First-principles data

According to r2SCAN+SOC, the trigonal NbAlCN (11-20) surface in P3m1, No. 156 (film 6.4 angstroms in thickness) (remark: doubtful: it includes the strain energy of another functional's geometry) has a specific surface energy of 1.6 J/m2.
According to HSE06, the monoclinic In2SrBa2As4 (010) surface in C2/m, No. 12 (film 8.7 angstroms in thickness) (remark: doubtful: it includes the strain energy of another functional's geometry) has a specific surface energy of 0.7 J/m2.
According to vdW-DF2, the scheelite-type calcium molybdate (101) surface in I41/a, No. 88 (film 14.2 angstroms in thickness) (remark: doubtful: it includes the strain energy of another functional's geometry) has a specific surface energy of 0.7 J/m2.
At the TASK level, the tetragonal Ga2AgPt2 (100) surface in P4/mbm, No. 127 (film 7.4 angstroms in thickness) shows an electronic DOS in a window of about ±0.2 eV centered on the Fermi energy of 0.277 states/eV per atom.
According to PBEsol, Pb substituting for Pt (site 1 of 2) in D024 TiPt3 in P63/mmc (1 in 24) has an electronic DOS in a window of about ±0.4 eV centered on the Fermi energy of 0.663 states/eV per atom.
At the r2SCAN level, Li at the Zn position (LiZn) (site 2 of 3) in orthorhombic Al3InZn4Sr2 in C222, No. 21 (site fraction 1/12) shows a lattice constant a of 6.207 angstrom, a b-axis lattice constant of 6.228 angstrom, a unit-cell parameter c of 11.17 angstrom, a ⟨d⟩ from the doped site to its 4 NNs of 2.672 angstrom and a change in average atomic volume of 0.869 %.
According to r2SCAN+D3(BJ), a 2D form of monoclinic In2TeSe in Cm, No. 8 (layer number N = 1) has a conduction-band effective mass of 0.38 m₀.
According to HSE06, tetragonal Ga5FeRu4 in P4/mmm, No. 123 has an electronic DOS in a window of about ±0.2 eV centered on the Fermi energy of 0.341 states/eV per atom, a spin polarization P close to the Fermi level of -18.67 % and a max. atomic spin moment ms of 2.598 Bohr magnetons.
According to r2SCAN+SOC, Cd substituting for Mg in CaMgIn in I4/mmm (1 in 10) has an electronic DOS in a window of about ±0.4 eV centered on the Fermi energy of 0.560 states/eV per atom.
According to HISS, the tetragonal MnAuCs2Br6 (100) surface in I4/mmm, No. 139 (film 15.4 angstroms in thickness) has an IP of 7.3 eV.
At the PET-OMat-S (machine-learned potential) level, rhombohedral SnFe8Ta3 in R3m, No. 160 shows a Voigt–Reuss–Hill shear modulus of 70.50 GPa, a modulus of elasticity (Hill average) of 180.4 GPa, an elastic tensor component C11 of 236.8 GPa, an elastic tensor component C12 of 89.54 GPa, an elastic tensor component C13 of 80.89 GPa and an elastic tensor component C33 of 249.2 GPa.
According to vdW-DF, orthorhombic Sc2SrS3O in Cmc21, No. 36 (remark: doubtful: it includes the strain energy of another functional's geometry) has a ΔE_mix vs. Cmcm SrSc2O4 and Cmcm SrSc2S4 of 77.16 meV/atom.
At the r2SCAN level, the tetragonal CuCo2Hf3 (110) surface in P4/mmm, No. 123 (film 6.7 angstroms in thickness) shows a mean nearest-neighbour distance of 2.623 angstrom, a geometric slab thickness excluding atomic radii of 4.552 angstrom and a minimum interatomic distance of 2.497 angstrom.
According to PBEsol, a neutral H interstitial in BaAu2O2 in I41/amd (30-atom cell, from the pure elements) has a defect formation enthalpy ΔHf of 0.5 eV.
At the r2SCAN+SOC level, the tetragonal Rh3BSn (100) surface in I4/mcm, No. 140 (film 5.7 angstroms in thickness) (remark: doubtful) shows an electronic DOS in a window of about ±0.2 eV centered on the Fermi energy of 0.315 states/eV per atom.
At the TASK level, tetragonal Zn4Pd2Y in P42/mnm, No. 136 shows an electronic DOS in a window of about ±0.4 eV centered on the Fermi energy of 0.318 states/eV per atom.